Simulation summary

With HSE06, we obtain for the La-Zr pair (La<sub>Hf</sub>–Zr<sub>Hf</sub>) in o-hafnium(IV) oxide (space group Pca2<sub>1</sub>, #29) a total magnetisation (charge state 0) of 1 Bohr magnetons and a total magnetisation (charge state -1) of 0 Bohr magnetons.